1. monoclinic HfO2 (space group P21/c), Nb on Hf's site next to Si on Hf's site, charge 0, C1 symmetry: RPBE at r²SCAN's lattice mean separation of the defect's silicon atom from 3 neighbouring oxygen atoms 1.680 Å
2. HfZrO4 (space group Pc), F on O's site next to Si on Hf's site, polar orthorhombic phase, Hf and Zr in alternate (001) planes, charge +1, at a 3-fold site of O, C1 symmetry: DFT-r2SCAN mean separation of the defect's silicon atom from 3 neighbouring oxygen atoms 1.628 Å, F-Hf bond distance at the defect site 2.070 Å, total spin moment m_spin 0 μ_B